| formula | case | functional | remark | result |
|---|---|---|---|---|
| a free-standing (111) film of 6 cation layers cut from polar orthorhombic (Pca21) ZrO2 | polar axis c, with 1 × (OH⁻ added on the positive face and H⁺ added on the negative face), doped with 1 Sr for Zr and 1 O vacancy per 46 Å² cell, dopants in the middle layers | r2SCAN on r2SCAN+rVV10 geometries | not checked against measurements; the doped film is only metastable | solution energy (taking up rock-salt SrO and giving off monoclinic ZrO2) 0.992 eV per Sr |
| I41/amd TiO2 (anatase) as a freestanding (101) slab 6 cation layers thick | 2×1 cell, bare, doped with 1 Sr for Ti and 1 O vacancy per 39 Å² cell, dopants in the middle layers | LDA on r2SCAN+rVV10 geometries | not checked against measurements | solution energy (taking up rock-salt SrO and giving off rutile TiO2) 1.518 eV per Sr; magnitude of the change on doping in the vacuum-level step 0.38 eV |